Calculated properties

1. CaMgAl (space group P-62m), (10-10) surface, 20.3 Å film: DFT (r2SCAN) work function 3.08 eV
2. Ba4As2ClI (space group P2/m), neutral Cl vacancy, 32-atom cell: HLE16 net spin moment of the cell 0.997 μB, largest spin moment on one atom 0.020 μB
3. ordered Ga$_{0.5}$Al$_{0.5}$N, (010) surface slab, ~8 Å thick, outermost Ga replaced by B: DFT-PBEsol electron affinity 4.03 eV
4. hexagonal Zn$_{3}$Ni$_{2}$IrLa$_{3}$ (space group P$\bar{6}$2m, hexagonal), (10$\bar{1}$0) slab, thickness t = 12.3 Å: DFT (r2SCAN) mean distance to the nearest neighbour 2.693 Å, distance between the film's outermost nuclei 11.18 Å, shortest distance between two atoms 2.579 Å
5. Zr4Se3Te5 (space group Pm), sheet, 1 layer: r²SCAN+D3(BJ) cleavage energy 0.35 J/m2
6. La5Si2Te (space group Fmmm), neutral Te-on-Si antisite (site 1 of 2), 32-atom cell: DFT-PBEsol density of states within about 0.4 eV of the Fermi level 1.174 states/eV per atom
7. orthorhombic Ga$_{4}$NP$_{2}$Sb (space group Fmm2, orthorhombic): DFT-PBEsol (remark: doubtful) hole mass (harmonic mean over directions) 0.293 m_e
8. triclinic FeNaSO$_{4}$F (space group P$\bar{1}$, triclinic), substitutional Se on the O site (SeO) (site 4 of 4), 1 of 16 replaced: DFT (r2SCAN) lattice constant a 5.556 Å, lattice constant b 5.511 Å, lattice constant c 7.288 Å, mean distance from the doped site to its nearest neighbour 2.137 Å, change in volume per atom 5.333 %
9. trigonal Au$_{2}$Pt$_{3}$ (space group P$\bar{3}$m1, trigonal), substitutional Cd on the Au site (CdAu), 1 of 14 replaced: r²SCAN+SOC (remark: doubtful: it includes the strain energy of another functional's geometry) substitution energy -1.04 eV
10. trigonal FeZr$_{6}$Si$_{2}$ (space group P31m, trigonal), neutral Zr vacancy defect (VZr) (14-fold site), 27 atoms per supercell: DFT-PBEsol density of states within about 0.4 eV of the Fermi level 0.982 states/eV per atom
11. Ga5PAs3Sb (space group Cm): DFT (r2SCAN) formation energy -0.40 eV/atom
12. Mg2Cd3S5 (space group R3m), neutral Mg vacancy (site 1 of 2), 30-atom cell: DFT (r2SCAN) net spin moment of the cell 1.927 μB, largest spin moment on one atom 0.354 μB
13. hexagonal CoKCl$_{3}$ (space group P6$_{3}$/mmc, hexagonal), (10$\bar{1}$0) slab, thickness t = 11.8 Å: DFT (r2SCAN) electron affinity 3.94 eV
14. orthorhombic Pb$_{2}$Pd$_{3}$Te$_{2}$ (space group Pmmn, orthorhombic): hybrid DFT (HSE06) density of states within about 0.4 eV of the Fermi level 0.246 states/eV per atom
15. Sc6Ag5Sn, (001) film, about 7 Å thick ({110} on the underlying cubic axes), with Cu for the outermost Ag: DFT-PBEsol work function 3.50 eV
16. B3NPAs (space group Cm), neutral N-on-As antisite, 24-atom cell, from the pure elements: optB86b-vdW (remark: doubtful: it includes the strain energy of another functional's geometry) formation energy -0.97 eV
17. Hf3Zr2Mn (space group Cmmm): DFT (r2SCAN) formation energy 0.01 eV/atom
18. La2Rh4AgAs3 (space group P-4m2): WC density of states within about 0.4 eV of the Fermi level 0.581 states/eV per atom
19. RuBi2 (space group Pnnm): DFT (r2SCAN) lattice constant a 6.219 Å, lattice constant b 6.959 Å, lattice constant c 3.336 Å, density 11.94 g/cm³, mean distance to the nearest neighbour 2.730 Å, mean distance from Bi to its 6 nearest neighbours 2.999 Å
20. Hf2CuGe2 (space group C2/m), (010) surface, 7.6 Å film: SG4 density of states within about 0.2 eV of the Fermi level 0.738 states/eV per atom
21. K2HSBr (space group P21/m): hybrid DFT (HSE06) calculated widest gap near the Fermi level 4.551 eV, calculated gap between filled and empty levels 4.551 eV
22. tetragonal Ru$_{3}$MoV$_{2}$ (space group P4/mmm, tetragonal), neutral Mo vacancy defect (Va$_{Mo}$), 24-atom host supercell, chemical potentials taken from the elemental phases: hybrid DFT (HSE06) (remark: doubtful: it includes the strain energy of another functional's geometry) formation energy 2.27 eV
23. L12 Ru$_{3}$Nb (space group Pm$\bar{3}$m, cubic), substitutional Ni on the Nb site (NiNb), 1 of 8 replaced: DFT-PBEsol density of states within about 0.4 eV of the Fermi level 1.095 states/eV per atom
24. orthorhombic Pt$_{4}$ZrHfSc$_{2}$La$_{2}$ (space group C222, orthorhombic): DFT (r2SCAN) bulk modulus 112 GPa